Within PBEsol on HSE06 geometries, the N(O)-N(O) complex in indium gallium zinc oxide (space group P2/m, No. 10) (Ga and Zn ordered in rows, charge +2, spin 1, on the O site with 2 Ga and 2 Zn at a mean 1.99 Å and the O site with 3 In and 1 Zn at a mean 2.12 Å, about C1 symmetry, nucleus: In with 5 O at 2.08 to 2.31 Å and 1 N at 2.22 Å, 2.22 Å from the atom with the most spin) (remark: the ground state is unsure) is found to have a quadrupole coupling eQVzz/h of ¹¹⁵In of 149 MHz and a net spin on the atom (in its Voronoi cell) of 0.044 electrons.

Within r2SCAN on HSE06 geometries, In on Hf's site next to Zr on Hf's site in monoclinic HfO2 (space group P21/c) (charge +1, spin 1, about C1 symmetry, nucleus: In with 6 O at 2.08 to 2.33 Å, part of the defect, 2.2 Å from the atom with the most spin) is found to have a quadrupole coupling eQVzz/h of ¹¹⁵In of 121 MHz and a net spin on the atom (in its Voronoi cell) of -0.003 electrons.

Within HSE06, the Sn(In)-Oᵢ complex in bixbyite diindium trioxide (space group Ia-3, No. 206) (charge 0, spin 1/2, on the In site with 6 O at a mean 2.19 Å, about C1 symmetry, nucleus: In with 6 O at 2.13 to 2.31 Å, 3.17 Å from the atom with the most spin) (remark: this charge is never the stable one) is found to have a quadrupole coupling eQVzz/h of ¹¹⁵In of 202 MHz, a field-gradient asymmetry η of 0.22, a net spin on the atom (in its Voronoi cell) of -0.003 electrons, a net s spin on the atom (in its PAW sphere) of -0.002 electrons and a net p spin on the atom (in its PAW sphere) of -0.002 electrons.